Calculated properties

1. MgZn2CdTe2Se2 (Pm): r²SCAN harmonic mean of the directional hole effective masses 0.280 mₑ, highest zone-center phonon frequency of the computed cell 265.4 cm-1
2. WMo2O8 (P-3m1): r2SCAN+rVV10 lattice parameter along the a axis 5.637 angstrom, unit-cell parameter c 6.020 angstrom, ρ_calc 5.049 g/cm^3, average nearest-neighbour interatomic distance 1.787 angstrom
3. CaZrP₂O₈ (#164): r2SCANh+SOC average volume per atom 13 A^3/atom
4. 2H-YCuO₂ (#194), +1% biaxial strain in the (0001) plane, other dimensions held: PBEsol (remark: without LO-TO splitting) highest optical phonon frequency at Γ 717 cm-1
5. Tl2Ga2S2TeSe (Pm): PBEsol average volume per atom 25 A^3/atom
6. ordered Hf₀.₅Zr₀.₅TaSi (#107): LDA average volume per atom 17 A^3/atom
7. Pb2STe (R-3m): r²SCAN lattice parameter along the a axis 4.422 angstrom, unit-cell parameter c 43.25 angstrom, ρ_calc 7.810 g/cm^3, average nearest-neighbour interatomic distance 3.099 angstrom
8. CaPbHf₂O₆ (#44), +2% biaxial strain in the (100) plane: MVS computed lowest direct bandgap 3.900 eV